Calculated properties

When Sr2BiI (R-3m) is calculated with rev-vdW-DF2, the elastic Debye temperature is 154.8 K.